Calculated properties

r²SCAN+rVV10 gives SiF4 adsorbed on a free sheet of graphene (coverage 0.77 per nm², intact) a net Bader charge on the adsorbate of -0.02 e and a work function change on adsorption of 0.02 eV. RPBE//r²SCAN+rVV10 gives the etch step *OH + *OH → *O + H2O(g) (H2O forming from OH and a neighbouring OH; once the site has reacted with 2 HF) on bare α-Al2O3(0001) (1.37 nm² cell) (remark: not checked against measurements; a better way to the gas may need less; the initial surface may have a lower form) an overall barrier (largest rise from any state to a later one, desorption included) of 1.66 eV. PBE0-D3(BJ)/SMD//B3LYP-D4 predicts that the transformation of H$_{2}$O$_{2}$ plus GeH$_{2}$(OH)(SiH$_{3}$) into H$_{2}$O plus GeH$_{2}$(OH)(OSiH$_{3}$) under aqueous conditions (undissociated molecules at 1 mol/L in pure water, no explicit solvent) (remark: checked against only a few measurements) has a Gibbs energy of reaction at 25 °C of -429.9 kJ/mol. transition-state theory on HSE06-D3(BJ)//r²SCAN+rVV10 gives the reaction O-H* + O-Ta(NMe2)4* → (O)2Ta(NMe2)3* + HNMe2 (later ligand exchange; following O-H* + Ta(NMe2)5 → O-Ta(NMe2)4* + HNMe2; the grafted Ta is bonded to two O of the surface) on OH-terminated amorphous InGaZnO$_{4}$ (6.9 OH/nm²) (1.16 nm² cell) (remark: r2SCAN+rVV10 missed its lab check on barriers; a higher saddle may lie on the way; one patch of a glass that a learned potential made; the products lie above the transition state) a log10 of the rate constant of crossing the barrier in s⁻¹ (100 °C) of -1.0, a log10 of the rate constant of crossing the barrier in s⁻¹ (200 °C) of 1.7, a log10 of the rate constant of crossing the barrier in s⁻¹ (300 °C) of 3.5 and a log10 of the rate constant of crossing the barrier in s⁻¹ (400 °C) of 4.8. HSE predicts that a substitutional C impurity at the In site (C$_{\mathrm{In}}$) in cubic In$_{2}$O$_{3}$ (C2-symmetric In site, charge +1, C relaxed off the site, like an interstitial beside a vacancy) (remark: rough, as an atom is too loosely held to be harmonic) has an on-site force constant of C (softest direction) of 25.8 eV/Å², an on-site force constant of C (intermediate direction) of 61.9 eV/Å² and an on-site force constant of C (stiffest direction) of 74.2 eV/Å². r²SCAN+rVV10//rev-vdW-DF2 predicts that SiCl adsorbed on Rh(211) (1.07 nm² cell) (remark: the surface itself rearranges; at best metastable in rev-vdW-DF2; a forced packing, past saturation; the slab's lower magnetic state isn't used) has a mean formation energy per adsorbate (13.1 per nm², against SiH4(g), HCl(g) and H2(g)) of -2.05 eV. binary-encounter-Bethe (BEB) theory on Hartree-Fock orbitals with an ωB97M-V threshold gives gaseous MoCl6 (name: molybdenum hexachloride) (remark: not checked against measurements; Hartree-Fock's electronic state may differ from DFT's) a peak total electron-impact ionization cross section of 21.7 Å² and an electron energy at the peak of the ionization cross section of 72 eV. r²SCAN gives a substitutional In impurity at the Al site (In$_{\mathrm{Al}}$) in cubic RuAl (Pm$\bar{3}$m) a relaxation volume (216-site supercell) of 7.1 Å³, a distance from the defect atom to the nearest Ru atom of 2.65 Å and a Bader charge of the In defect atom of 0.53 e. HSE06 on r²SCAN+rVV10 geometries predicts that rock salt Al0.67Sc0.33N with In on 16.7% of the cation sites (stress-free, one quasi-random Al24Sc16In8N48 cell) (remark: the same calculation in r2SCAN+rVV10 missed its lab check) has an energy relative to the wurtzite phase of 195.0 meV per formula unit. PBE0-D3(BJ) on r²SCAN+rVV10 geometries gives the reaction P=O + NH3 → P(NH2)-OH of one molecule with one P=O bond in amorphous phosphosilicate with a 1:8 phosphorus-to-silicon atom ratio (represented by Si$_{32}$P$_{4}$O$_{74}$) (at one 1.46 Å bond picked as typical, with the attacked P bonded to O at 1.46, O at 1.55, O at 1.57 and O at 1.57 Å, and the double bond's O to 1 P) (remark: the same calculation in r2SCAN+rVV10 missed its lab check on reaction energies; the glass is a bond-switching model) a reaction energy (from the free gas and the empty glass, negative if favourable) of 0.52 eV. PBE0-D3(BJ)/SMD//B3LYP-D4 gives the cleavage of the Si–N bond of the silicon nitride cluster model SiH(OH)$_{2}$-NHSiH$_{3}$ by HF in aqueous solution (3 further explicit waters, etchant at 1 mol/L, associative path) (remark: this method missed its lab check; the change with temperature is unreliable; ωB97M-V's Si-N barriers are far below those from measured etch rates) a log10 of the Eyring rate per bond in s⁻¹ (80 °C, 1 mol/L of etchant) of 3.5. r²SCAN+rVV10 gives one triplet O2 molecule in organosilicate glass (SiCOH) with two methyl groups to three Si (modelled as Si27C18O45H54) (at one cell's bottleneck, centred 1.84 Å from the nearest atom of the undisturbed glass, closest contact O to H 2.23 Å) (remark: the glass is a bond-switching model; the search can miss sites where the gas takes an electron or reacts) a length of the hop over the barrier of 8.4 Å, a largest net move of an atom of the glass in the hop over the barrier of 0.4 Å, a barrier of that single hop from its shallower side (at coarser settings) of 0.52 eV and a barrier of that single hop from its deeper side (at coarser settings) of 0.57 eV. transition-state theory on rev-vdW-DF2//r²SCAN+rVV10 gives the reaction Ru(chd)(CO)3 → Ru(chd)(CO)2* + CO (Ru(chd)(CO)3 = tricarbonyl(1,3-cyclohexadiene)ruthenium) on amorphous Si$_{3}$N$_{4}$ surface with 4.3 NH$_{2}$ nm⁻² and 4.3 NH nm⁻² (1.16 nm² cell, gas at 10 Pa) (remark: this method missed its lab check on sticking probabilities; its edge-sharing tetrahedra may be unusually reactive; one patch of a glass that a learned potential made; the slab has a lower form) a Arrhenius activation energy of the reaction from the adsorbed state (250 °C) of 1.56 eV, a log10 of the rate constant of the reaction from the adsorbed state in s⁻¹ (250 °C) of -1.8, a log10 of the reverse rate constant in s⁻¹ (250 °C) of 6.3 and a log10 of the reaction probability per collision (250 °C) of -14.0. r²SCAN+rVV10 predicts that tetragonal (P42/nmc) Hf0.5Zr0.5O2 with Ba on 3.12% of the cation sites and compensating vacancies on 1.56% of the O sites (clamped to the polar phase's (111) plane at +1% biaxial strain, in its own lowest orientation, one quasi-random Zr16Hf15BaO63 cell) (remark: the tetragonal cell is distorted, and is tetragonal only on average) has an effective coordination number of Ba of 8.1, a mean bond length of Ba of 2.633 Å, an effective coordination number of Hf of 6.6, a mean bond length of Hf of 2.135 Å, an effective coordination number of Zr of 6.7 and a mean bond length of Zr of 2.160 Å. transition-state theory on optB88-vdW//r²SCAN+rVV10 gives the reaction Mo(CO)6 → Mo(CO)5* + CO on NH$_{2}$/OH/NH-terminated amorphous Si$_{2}$N$_{2}$O (1.7, 3.4 and 3.4 groups/nm², respectively) (1.18 nm² cell, gas at 10 Pa) (remark: r2SCAN+rVV10 missed its lab check on sticking probabilities; its edge-sharing tetrahedra may be unusually reactive; one patch of a glass that a learned potential made; the slab has a lower form) a log10 of the net rate per site in s⁻¹, ignoring competing reactions (150 °C) of -5.7, a log10 of the net rate per site in s⁻¹, ignoring competing reactions (250 °C) of -4.6, a log10 of the net rate per site in s⁻¹, ignoring competing reactions (350 °C) of -3.8 and a log10 of the net rate per site in s⁻¹, ignoring competing reactions (450 °C) of -3.2. harmonic transition-state theory on optB88-vdW//rev-vdW-DF2 predicts that the decomposition of surface-bound Si$_{2}$H$_{6}$ to surface-bound SiH$_{3}$SiH$_{2}$ and H on Mo(110) with 2.9 coadsorbed (CH$_{3}$)$_{3}$CN per nm² (1.75 nm² cell) (remark: the same calculation in rev-vdW-DF2 missed its lab check on clean surfaces' barriers; it may split as it lands; the saddle is mainly another motion than the bond's breaking) has a log10 of the forward rate constant in s⁻¹ (200 °C) of 8.7, a log10 of the forward rate constant in s⁻¹ (300 °C) of 9.2 and a log10 of the forward rate constant in s⁻¹ (400 °C) of 9.5. r²SCAN gives a substitutional F impurity at the N site (F$_{\mathrm{N}}$) in wurtzite GaN (neutral, F relaxed off the site, like an interstitial beside a vacancy) a distance from F to Ga (the nearest Ga among the neighbors of F and of its starting site) of 1.93 Å, a distance from F to Ga (the 2nd nearest Ga among the neighbors of F and of its starting site) of 1.97 Å, a distance from F to Ga (the 3rd nearest Ga among the neighbors of F and of its starting site) of 2.23 Å, a distance from F to N (the nearest N among the neighbors of F and of its starting site) of 2.53 Å, a distance from F to N (the 2nd nearest N among the neighbors of F and of its starting site) of 2.56 Å and a distance from F to Ga (the 4th nearest Ga among the neighbors of F and of its starting site) of 2.81 Å. r²SCAN+rVV10 predicts that a (001)-oriented ferroelectric BaTiO$_{3}$ film (P4mm) sandwiched between short-circuited TiN(001) electrodes (16 cation planes thick, ending in TiO2 below and BaO above, rock-salt TiN strained to fit the film, abrupt single-domain model, polarized away from the top interface) (remark: not checked against measurements; the electrode is strained by up to 6.1%; carriers spilled into the film in r2SCAN+rVV10, so barriers and fields reflect a pinned band edge, not the interface; rough, as the potential in the film isn't linear) has an out-of-plane electric field in the film (negative if it opposes the polarization) of 1.4 MV/cm. rev-vdW-DF2 gives a cluster of 4 Ag atoms on the bare GaAs(110) surface (lowest form found, unreacted with the surface) (remark: the same calculation in r2SCAN+rVV10 missed its lab check; the flat form isn't level) a binding energy per atom against isolated adatoms (positive if bound) of 0.49 eV, an energy per atom relative to the bulk metal of 0.66 eV, a binding energy per atom against free atoms (positive if bound) of 2.10 eV and an energy to split into adsorbed clusters of 2 and 2 atoms of 0.23 eV. ωB97M-V//ωB97X-D3(BJ) gives the gas-phase dissociation ZrPhCl3 → ZrCl3 + Ph (remark: not checked against measurements) a bond dissociation energy at 0 K of 3.41 eV. PBE0-D3(BJ) gives gaseous AlH2(OiPr) a Al-H distance (centre to ligand) of 1.584 Å, a Al-O distance (centre to ligand) of 1.687 Å, an intrinsic atomic orbital charge on the central Al of 0.96 e and a Bader charge on the central Al of 2.31 e. CCSD(T)//ωB97X-D3(BJ) gives the gas-phase ion-pair formation e⁻ + AlH2(OMe) → AlH(OMe)⁺ + H⁻ + e⁻ (remark: not checked against measurements) a thermochemical threshold energy at 0 K of 9.68 eV. transition-state theory on RPBE//r²SCAN+rVV10 gives the reaction Ge-H* + HfCl4 → Ge-HfCl3* + HCl (ligand exchange on a hydrogen-ended surface) on H-terminated Ge(111) with one H per top-layer Ge atom (1.25 nm² cell) (remark: not checked against measurements) a log10 of the rate of crossing the barrier in s⁻¹ (from the gas at 1 Torr, per free site, 100 °C) of -29.4, a log10 of the rate of crossing the barrier in s⁻¹ (from the gas at 1 Torr, per free site, 200 °C) of -22.9, a log10 of the rate of crossing the barrier in s⁻¹ (from the gas at 1 Torr, per free site, 300 °C) of -18.6 and a log10 of the rate of crossing the barrier in s⁻¹ (from the gas at 1 Torr, per free site, 400 °C) of -15.6. rev-vdW-DF2 predicts that the reaction Si2H6* → 2 SiH3* on Si-terminated C54-TiSi2(111) precovered with 3.7 N(CH3)2 per nm² (1.36 nm² cell) (remark: the layer rearranges into a higher form than its reference, and a lower one may exist) has a Si-Si distance in the transition state (breaking bond) of 3.05 Å, a magnitude of the transition state's imaginary frequency (rigid slab) of 358 cm-1, a net Bader charge on the adsorbate in the transition state of -0.40 e and a zero-point correction to the forward barrier of -0.04 eV.